Calculated properties

detailed balance with unit sticking on r²SCAN+rVV10//rev-vdW-DF2 predicts that adsorbed HCOOH on Ru(0001) (remark: the same calculation in rev-vdW-DF2 missed its lab check on binding energies) has a log10 of the rate constant for desorption in s⁻¹ at 200 °C of 6.1, a log10 of the rate constant for desorption in s⁻¹ at 300 °C of 7.8 and a log10 of the rate constant for desorption in s⁻¹ at 400 °C of 9.0. detailed balance with unit sticking on optB88-vdW//rev-vdW-DF2 predicts that CH3OH adsorbed on the Si-terminated Mo5Si3(110) surface (remark: the same calculation in rev-vdW-DF2 missed its lab check on binding energies) has a log10 of the rate constant for desorption in s⁻¹ at 200 °C of 10.3, a log10 of the rate constant for desorption in s⁻¹ at 300 °C of 11.4 and a log10 of the rate constant for desorption in s⁻¹ at 400 °C of 12.1.